* FeAuSb4 in P21/c, (010) surface, 12.8 Å film: MS0 net spin moment 0.13 μB per atom
* VTa2O6 in P4_2/mnm, (100) face, 4.8 Å thick layer: MGGAC (remark: not the ground state) net spin moment 0.33 μB per atom
* Fe3Ir, (100) film, about 8 Å thick ({0001} on the underlying hexagonal axes): HSE06 hybrid DFT net spin moment 2.54 μB per atom
* NiPdPtFe in I-4m2, (100) face, 5.7 Å thick layer: r2SCAN meta-GGA net spin moment 1.26 μB per atom
* GaMn2W in Fm-3m, (110) face, 4.1 Å thick layer: mBEEF net spin moment 1.21 μB per atom
* CuAgBiO4 in P-1: DFT-LDA net spin moment 0.00 μB per atom
* CoAuF6 in P-1, nanosheet, 3-layer: HSE12 net spin moment 0.42 μB per atom
* Ni4Pt3Co2 in C2/m: r2SCAN meta-GGA net spin moment 0.92 μB per atom
* GaMnMg2N4 in Pmn2_1, (110) face, 8.5 Å thick layer: r2SCAN meta-GGA net spin moment 0.25 μB per atom
* CrPS4 in C2/m, sheet, 2 layers: r2SCAN+rVV10 net spin moment 0.50 μB per atom
* FeRuZrSc in F-43m, (110) face, 11.1 Å thick layer: r2SCAN meta-GGA net spin moment 0.36 μB per atom
* RhLa2CaO6 in R-3: DFT (PBEsol) net spin moment 0.10 μB per atom
* MnFe3PtNi3 in Imm2, (100) surface, 8.9 Å film: r2SCAN meta-GGA net spin moment 1.97 μB per atom
* CrLaSe3 in Pnma: DFT (PBEsol) net spin moment 0.60 μB per atom
* BaMn3As3 in P63/m, (0001) surface, 8.2 Å film: DFT (PBEsol) net spin moment 0.11 μB per atom
* Co in Fm-3m: MS0 net spin moment 1.70 μB per atom [observed: saturation moment per atom 1.7 μB (fcc, bulk phase value)]